First-principles data

crystal & space group & theory & computed energy difference ΔE (absorption onset minus band gap) [eV] & photon energy hν at the 10 per micron onset of direct absorption [eV] & α at 589 nm (direct transitions only) [per μm] & ideal PCE at 0.5 μm absorber thickness (direct transitions only) [%] \\
\hline
CsTcF₆ & R-3m, No. 166 & r²SCAN shifted to the HSE06 gap & 0.08 & 5.40 & 3.0 & 7.3 \\
RhSbS3 & Pnma & r²SCAN shifted to the HSE06 gap & 0.63 & 2.04 & 16 & 16.1 \\
RbPb₂Nb₃O₁₀ & P4/mmm, No. 123 & r²SCAN shifted to the HSE06 gap & 1.49 & 4.40 & 0.00 & 0.1 \\
NaLaOsO₆ & P312, No. 149 & r²SCAN shifted to the HSE06 gap & 0.16 & 2.59 & 0.00 & 15.5 \\